First-principles data

r2SCAN run on RhCo (I41/amd), (001) surface, 12.9 Å film finished: calculated energy gap = 0.00 eV
r2SCAN run on La3Pd2CuAl3 (P-62m), (10-10) surface, 12.5 Å film finished: specific surface energy = 1.14 J/m²
mBEEF run on NdRuAsO (P4/nmm) finished: net magnetization = 0.76 μB per atom
r2SCAN run on PdNiGe (P4/nmm), substitutional Sb on the Pd site (SbPd), 1/8 substitution finished: lattice parameter a = 3.720 Å, length of lattice vector c = 6.119 Å, mean dopant-site bond length (CN = 13) = 2.939 Å, ΔV/V (per-atom volumes) = 4.572 %
PBEsol run on (001) MnSe2O5 surface (C2/c), film thickness 10.2 Å finished: E_vac − E_CBM = 3.34 eV
N12-SX run on ordered Cd0.5Hg0.5S (Pna2_1) finished: calculated largest energy gap near the Fermi level = 1.421 eV, calculated highest occupied to lowest unoccupied eigenvalue gap = 1.421 eV
PBEsol run on Ga4AlAsSb4 (Cm) finished: volume per atom = 27.4 A^3/atom
OFR2 run on Rb2KNbO4 (I-42m) finished: calculated largest energy gap near the Fermi level = 3.238 eV, calculated highest occupied to lowest unoccupied eigenvalue gap = 3.238 eV
PBEsol run on ScPtIn2 (C2/m), neutral Pt antisite on the In site (PtIn) (4-fold site), supercell size: 32 atoms, reference: pure elements finished: formation energy = -0.38 eV
r2SCAN run on (001) BaYBi surface (I4/mmm), film thickness 9.1 Å finished: density of states within about 0.2 eV of the Fermi energy = 1.535 states/eV per atom
r2SCAN+rVV10 run on FeCo4Ga3 (P4/mmm), neutral Co antisite on the Ga site (CoGa) (8-fold site), supercell of 32 atoms finished: density of states within about 0.4 eV of the Fermi energy = 0.444 states/eV per atom, spin polarisation of the electronic states near the Fermi level = -9.35 %, largest local magnetic moment (spin contribution) = 3.036 μB
HSE12s run on (0001) Ag3Zn3In surface (P6_3/m), film thickness 4.6 Å finished: calculated energy gap = 0.00 eV
LDA run on Hg7STe6 (I-4m2), neutral Hg-on-Te antisite (site 3 of 3), 28-atom cell, from the pure elements (remark: doubtful) finished: formation energy = 1.68 eV
r2SCAN+rVV10 run on CuSbS2 (P-1), Ni substituting for Cu (2-fold site), 1 in 8 finished: substitution energy = 0.03 eV
HISS run on GaAlS3 (Pnma) finished: electron effective mass = 0.57 m₀
GFN1-xTB (tight binding) run on In2Al3P3As2 (Cm) finished: bulk modulus B = 66 GPa
LDA run on In2AlN2As (Imm2) finished: density of states within about 0.2 eV of the Fermi energy = 0.044 states/eV per atom
LDA run on InGa2AsSb2 (Cm), (010) surface, 8.6 Å film finished: valence band maximum below the vacuum level = 4.76 eV
r2SCAN run on SrMgZnGa2 (I-4m2) finished: density of states within about 0.4 eV of the Fermi energy = 0.395 states/eV per atom
LDA run on V5WRu4 (P4/mmm) finished: density of states within about 0.2 eV of the Fermi energy = 1.220 states/eV per atom
HSE12s run on CdSnSCl2 (Cmcm), two-dimensional structure, 1L finished: E_vac − E_CBM = 2.84 eV
SOGGA run on TaNb6In (Pm-3), neutral N interstitial (N_i), supercell size: 32 atoms, reference: pure elements (remark: doubtful: it includes the strain energy of another functional's geometry) finished: formation energy = -1.76 eV
OFR2 run on C49 titanium disilicide (remark: doubtful: it includes the strain energy of another functional's geometry) finished: ΔH_f = -0.54 eV atom⁻¹; vs experiment: TiSi2 (Fddd): formation enthalpy -42.9 kcal/mol (298 K)
r2SCAN run on (100) Ga2BN2P surface (Imm2), film thickness 8.0 Å finished: E_vac − E_CBM = 3.86 eV
PET-OMAD-S (machine-learned potential) run on Ti10PdPt (C2/m) finished: volume per atom = 15.9 A^3/atom
HSE06 run on (110) Y2ZnIn surface (Fm-3m), film thickness 10.3 Å finished: calculated energy gap = 0.00 eV
HSEsol run on Cu3Si (tricopper silicide) (P6_3/mmc), (0001)-oriented surface, film thickness 4.1 Å finished: vacuum work function = 4.74 eV
HSE06 run on Zn3SSe2 (Cc), Cl substituting for S, 1 in 6 (remark: doubtful: it includes the strain energy of another functional's geometry) finished: substitution energy = 1.96 eV
MACE-MPA-0 (machine-learned potential) run on Pd4Te (P-42_1c) finished: volume per atom = 17.5 A^3/atom
BEEF-vdW run on HfZr3CN3 (P4mm) (remark: doubtful: it includes the strain energy of another functional's geometry) finished: ΔH_f = -1.52 eV atom⁻¹
MACE-MPA-0 (machine-learned potential) run on La4HfTi2O12 (R-3) finished: bulk modulus B = 155 GPa
HSE06@PBE run on Janus SnSSe (P3m1), sheet, 5 layers (remark: doubtful) finished: E_vac − E_CBM = 5.97 eV